DFT results

ordered Cd0.75Hg0.25S (R3m)
functional: LDA
computed bandgap: 0.38 eV

ordered In0.25Al0.75As0.25Sb0.75 (Cm), +1% biaxial strain in the (001) plane
functional: HSE06
computed bandgap: 0.99 eV

Cd3SrS4 (P4/mmm), on the lattice of SrCa3S4
functional: HSE06
computed bandgap: 1.03 eV

K2Li4LaAcAs4 (C2/m), -0.5% biaxial strain in the (001) plane
functional: HSE06
computed bandgap: 1.50 eV

Sn3Ge4C (P3m1)
functional: HISS
computed bandgap: 0.00 eV

Ta3Li2 (I4/mmm)
functional: optB86b-vdW
computed bandgap: 0.00 eV

VNO (P21/c), on the lattice of NbNO
functional: B3PW91
computed bandgap: 1.80 eV

Sn9Si (R3m), +3% biaxial strain in the (0001) plane
functional: MGGAC
computed bandgap: 0.00 eV

ordered Ru2NiAl0.5In2.5 (I4/mmm)
functional: WC
computed bandgap: 0.00 eV

RuLu2LiO6 (P21/c), on the lattice of LiLa2RuO6
functional: HSE06
computed bandgap: 2.42 eV

PbLaRbF6 (P3), on the lattice of CsLaPbF6
functional: r²SCAN+rVV10
computed bandgap: 5.59 eV

SnSi2 (I-4m2), -2% biaxial strain in the (001) plane
functional: B3LYP
computed bandgap: 1.45 eV

GaRhFeZr (F-43m)
functional: PBEsol
computed bandgap: 0.00 eV

ordered Cd0.5Zn0.5S (I-42d)
functional: HSE06
computed bandgap: 2.62 eV

AuTi3 (P4/mmm), +2% biaxial strain in the (001) plane, other dimensions held
functional: BEEF-vdW
computed bandgap: 0.00 eV
experimental value: unstrained AuTi3 (A15, Pm-3n): band gap 0 eV (a metal, no gap)

SnGe3C2 (P3m1), +1.6% biaxial strain in the (0001) plane, other dimensions held
functional: HSE06
computed bandgap: 0.00 eV